RPBE predicts that a 4-atom Re cluster on Co(0001) (unreacted with the surface) (remark: the same calculation in r2SCAN+rVV10 missed its lab check) has an energy of the heaped or upright form less the flat-lying form of 1.64 eV.

DFT-PBEsol predicts that the band of the S-C stretch of CH2 bonded to C and S (one mode per cell) at the reacting site after the step EtSH → SEt* + H* (EtSH dissociates at a bond to H) on bare Cu(111) (0.9 nm² cell) (remark: not checked against measurements; the product may have lower forms) has an infrared intensity (per cell, field normal to the surface) of 0.2 km/mol.